First-principles data

According to PBE+D3(BJ), a 2D slab of monoclinic TaVO$_5$ [#11] (number of layers: 1) has a formation enthalpy of -2.46 eV/atom.

At the rev-vdW-DF2 level, a sheet of NbSeTe [P-3m1] (1 layer) (remark: doubtful: it includes the strain energy of another functional's geometry) shows a formation enthalpy of -0.56 eV/atom.

According to TPSS, orthorhombic Y$_3$BiO$_4$S$_2$ [#38] (remark: doubtful: it includes the strain energy of another functional's geometry) has a formation enthalpy of -2.65 eV/atom.

According to PBE, Nb4As3P [C2] has a formation enthalpy of -0.77 eV/atom.

At the r2SCAN+rVV10 level, trigonal CaZn$_2$As$_2$ [#164] (remark: doubtful: it includes the strain energy of another functional's geometry) shows a formation enthalpy of -0.79 eV/atom.

According to r2SCAN, orthorhombic TiGe$_2$O$_6$ [#21] has a formation enthalpy of -2.23 eV/atom.

At the r2SCAN level, monoclinic BaSrSbVO$_6$ [#6] (remark: doubtful: it includes the strain energy of another functional's geometry) shows a formation enthalpy of -2.46 eV/atom.

According to PBE, CoFe [P-6m2] (remark: not the ground state) has a formation enthalpy of 0.11 eV/atom.

According to r2SCAN, Ca3MgF8 [Pm-3m] has a formation enthalpy of -4.09 eV/atom.

As measured, ZrBr4 (cubic, Pa-3) has a formation enthalpy of -760.7 kJ/mol (298 K). At the PET-MAD-S 1.6+D3(BJ) (machine-learned potential) level, monoclinic ZrBr$_4$ [#13] shows a formation enthalpy of -1.82 eV/atom.

According to r2SCAN, a 2D slab of NbW$_3$Te$_3$SSe$_4$ has a formation enthalpy of -0.51 eV/atom.

According to MACE-MPA-0 (machine-learned potential), tetragonal Na$_4$Ta$_2$NbBiO$_{12}$ [#139] has a formation enthalpy of -2.32 eV/atom.

According to r2SCAN, tetragonal ordered Hf$_{2.5}$Ti$_{0.5}$CrN$_4$ [#139] has a formation enthalpy of -1.69 eV/atom.

At the PBE level, a 2D slab of monoclinic TaMoSe$_4$ [#8] (number of layers: 1) (remark: doubtful: it includes the strain energy of another functional's geometry) shows a formation enthalpy of -0.73 eV/atom.

At the MACE-MPA-0 (machine-learned potential) level, Ba2BiPbO6 [C2/m] shows a formation enthalpy of -1.92 eV/atom.

As measured, VN (B1, Fm-3m) has a formation enthalpy of -217.3 kJ/mol. According to PET-OMat-S (machine-learned potential), WC-type VN has a formation enthalpy of -1.23 eV/atom.

According to r2SCAN+rVV10, orthorhombic Ti$_2$PtPdSi$_2$ [#31] (remark: doubtful: it includes the strain energy of another functional's geometry) has a formation enthalpy of -0.99 eV/atom.

According to MACE-MPA-0 (machine-learned potential), orthorhombic Nb$_3$WSi$_8$ [#71] has a formation enthalpy of -0.45 eV/atom.

In the lab, CdGa2O4 (Fd-3m) shows a formation enthalpy of -1355 kJ/mol (298 K). According to SevenNet-l3i5 (machine-learned potential), spinel CdGa2O4 [Fd-3m] has a formation enthalpy of -1.64 eV/atom.

According to LDA, cubic GeNiSi [#216] (remark: doubtful: it includes the strain energy of another functional's geometry) has a formation enthalpy of -0.31 eV/atom.

According to PBEsol, trigonal MnFeTe$_2$ [#164] has a formation enthalpy of 0.00 eV/atom.

In the lab, TiO2 (TiO2 type) shows a formation enthalpy of -945 kJ/mol. At the SevenNet-0 (machine-learned potential) level, columbite TiO$_2$ shows a formation enthalpy of -3.07 eV/atom.

In the lab, CdSO4 (Pmn21) shows a formation enthalpy of -222.22 kcal/mol, or -1.6061 eV/atom (291 K). At the PBE+D3(BJ) level, α-CdSO4 [Pmn21] (remark: doubtful: it includes the strain energy of another functional's geometry) shows a formation enthalpy of -1.32 eV/atom.

According to PBE, TaNbSe8I [I422] (remark: doubtful: it includes the strain energy of another functional's geometry) has a formation enthalpy of -0.56 eV/atom.